Task: estimate the HSE06 hybrid DFT result for rubidium hexabromotitanate(IV) [No. 87] (lattice fixed to that of Rb2ZrBr6).
Answer: theoretical smallest direct gap 2.698 eV

Q: What does PBEsol0 give for CsTiO6I [P312] (-3% biaxial strain in the (0001) plane)?
A: The theoretical smallest direct gap is 4.782 eV.